First-principles data

| Formula | Symmetry | System | Method | Result | expt. |
|---|---|---|---|---|---|
| chalcopyrite CuBSe2 | I-42d | I_Se defect, sublattice concentration 1/16 | DFT (r2SCAN) | net spin moment of the cell 1 μB; largest spin moment on one atom 0.237 μB | - |
| W2CoPt(1 0 0) surface | I4/mmm | 5.6 Å thick layer | DFT (r2SCAN) | work function 4.6 eV | - |
| anatase TiO2(1 0 1) surface | I41/amd | 10.5 Å thick layer | hybrid DFT (HSE06) | calculated smallest direct gap 4.648 eV | bulk TiO2 (anatase, I41/amd): smallest direct gap = 3.5 eV |
| CsLiTeCl6 | P312 | neutral Cs_i defect, 27-atom simulation cell | DFT (r2SCAN) | largest shift of a host atom 0.706 Å | - |
| HfZrCGe | P-6m2 | neutral V_C defect, 32-atom simulation cell | DFT (r2SCAN) | mean outward shift of the defect site's first shell of neighbours 0.055 Å; largest shift of a host atom 0.057 Å | - |
| Hf6NbSn2 | P31m | neutral V_Hf defect (11-fold site), 27-atom supercell, referenced to the pure elements | DFT (PBEsol) | formation energy 2.9 eV | - |
| CaLaCuTe3 | Cmcm | neutral V_Ca defect, 36-atom simulation cell | AM05 | calculated widest gap near the Fermi level 0.736 eV; calculated gap between filled and empty levels 0.000 eV | - |
| La4BiP2Te | P2/m | - | HSE12s | density of states within about 0.4 eV of the Fermi level 0.284 states/eV per atom | - |